Calculated properties

With r²SCAN, we obtain for LaYCuAg [P4mm] an interband ε2 (3 eV) of 7.5 and an interband ε2 (5 eV) of 6.7.
With r²SCAN, we obtain for Nb10Ge6C [P-31m] an interband ε2 (0.5 eV) of 76, an interband ε2 (0.75 eV) of 53, an interband ε2 (1 eV) of 41, an interband ε2 (1.25 eV) of 31, an interband ε2 (1.5 eV) of 27 and an interband ε2 (2 eV) of 23.